We ran DFT (r2SCAN) on the (211) surface of L12 ScGa3 in Pm-3m and found that its surface energy is 1.05 J/m2.
We ran DFT (r2SCAN) on a (101̄)-oriented surface of Mg₅CdS₆ in C2/m and found that its surface energy is 0.47 J/m2.
We ran r²SCAN+rVV10 on a (112)-oriented surface of AgCuZnGeTe₄ in I4̄ and found that its surface energy is 0.48 J/m2.
We ran r²SCAN+rVV10 on a (101)-oriented surface of Cs₂PSe₅ in P1̄ and found that its surface energy is 0.19 J/m2.
When a (121)-oriented surface of chrysoberyl (BeAl₂O₄) is calculated with DFT (r2SCAN), the surface energy is 2.02 J/m2.
When the (01-18) surface of GdBiTe3 in R3m is calculated with r²SCAN+rVV10, the surface energy is 0.50 J/m2.
When a (130)-oriented surface of Zr₃AlN in Cmcm is calculated with DFT (r2SCAN), the surface energy is 1.81 J/m2.
When a (211)-oriented surface of Zr₄FePt in I422 is calculated with DFT (r2SCAN), the surface energy is 1.78 J/m2.
We ran DFT (r2SCAN) on a (101̄)-oriented surface of La₄Co₂Sn₅ in C2/m and found that its surface energy is 0.82 J/m2.
We ran DFT (PBEsol) on a (100)-oriented surface of WMoB in Fmmm and found that its surface energy is 3.31 J/m2.
We ran DFT (r2SCAN) on a (201̄)-oriented surface of La₂Al₇ in C2/m and found that its surface energy is 0.93 J/m2.
When a (110)-oriented surface of SrLaMgTaO₆ in P2₁ is calculated with DFT (r2SCAN) (remark: may be polar), the surface energy is 1.47 J/m2.
When the (001) surface of RaY2O2 in I4/mmm is calculated with r²SCAN+rVV10, the surface energy is 0.58 J/m2.
We ran r²SCAN+rVV10 on a (102)-oriented surface of SrZnBi₂ in I4/mmm and found that its surface energy is 0.61 J/m2.
When a (131)-oriented surface of ScPt₂Si in Cmcm is calculated with DFT (r2SCAN), the surface energy is 1.69 J/m2.
We ran DFT (r2SCAN) on the (11-20) surface of LaSnBO5 in P31 and found that its surface energy is 0.86 J/m2.
We ran DFT (r2SCAN) on a (101̄2)-oriented surface of ordered Hf₀.₁₂₅Zr₀.₈₇₅ in P6̄m2 and found that its surface energy is 1.91 J/m2.
We ran DFT (r2SCAN) on a (331)-oriented surface of half-Heusler TiNiSb and found that its surface energy is 1.23 J/m2.
When a (111)-oriented surface of Zr₂Ge in I4/mcm is calculated with DFT (r2SCAN), the surface energy is 2.03 J/m2.
When a (0001)-oriented surface of Mn₃CrSe₆ in R3̄ is calculated with DFT (r2SCAN), the surface energy is 0.39 J/m2.
We ran DFT (r2SCAN) on a (111)-oriented surface of Ti₃P in P4₂/n and found that its surface energy is 2.15 J/m2.
When a (100)-oriented surface of cubic CaTiO₃ in Pm3̄m is calculated with DFT (r2SCAN) (remark: perhaps lowered by a distortion), the surface energy is 1.19 J/m2.
We ran DFT (r2SCAN) on the (10-11) surface of ScCu2P2 in P-3m1 and found that its surface energy is 0.80 J/m2.
When a (104)-oriented surface of LaCu₂Ge₂ in I4/mmm is calculated with DFT (r2SCAN), the surface energy is 1.13 J/m2.
When a (213̄1)-oriented surface of HfRuGa in P6̄2m is calculated with DFT (r2SCAN), the surface energy is 2.02 J/m2.
When a (100)-oriented surface of Mn₂CuAl₃ in Cmmm is calculated with DFT (r2SCAN), the surface energy is 1.67 J/m2.
When the (10-11) surface of VIrBe4 in P63mc is calculated with DFT (r2SCAN), the surface energy is 2.72 J/m2.
We ran DFT (r2SCAN) on the (001) surface of Th5BS4 in I4/m and found that its surface energy is 0.94 J/m2.
When a (101)-oriented surface of Hf₂O in Pnnm is calculated with DFT (r2SCAN), the surface energy is 2.04 J/m2.
When a (101̄)-oriented surface of Ge₇Si₂₅ in P1 is calculated with DFT (r2SCAN), the surface energy is 1.45 J/m2.
We ran DFT (r2SCAN) on a (011̄5)-oriented surface of rhombohedral NaNbO₃ in R3c and found that its surface energy is 1.03 J/m2.
When a (118)-oriented surface of Cu₆ZnFe₂Sn₃S₁₂ in I4̄ is calculated with DFT (r2SCAN) (remark: may be polar), the surface energy is 0.48 J/m2.